Simulation summary

crystal; system; functional; remark; oxygen-17 quadrupolar coupling C_Q [MHz]; asymmetry η_Q of the quadrupole coupling tensor
amorphous InGaZnO4; "O atom (bonded to 1 In and 2 Zn; 3.52 Å from the defect) at interstitial H (charge -1; as a hydroxyl; nearest metals Zn at 2.2 Å, Zn at 2.3 Å, Ga at 2.4 Å, In at 2.7 Å and In at 3.0 Å)"; r2SCAN; "such values missed their lab check; a learned potential made the glass; it may ionize in a larger cell; metals trap two of the electrons, and in HSE06 such forms are almost never as stable as charge +1; includes a lasting rearrangement of the glass"; 4.63; 0.38